First-principles data

Calculations on Sc4Al3N7 (Immm) (-1.2% biaxial strain in the (001) plane) with MACE-MPA-0 (machine-learned potential) yield an energy relative to the unstrained cell of 4.701 meV/atom and a mean in-plane stress, positive in tension of -6.217 GPa.

Calculations on gamma TiAl with EAM (force field) yield a volume of 17.4 Å³/atom.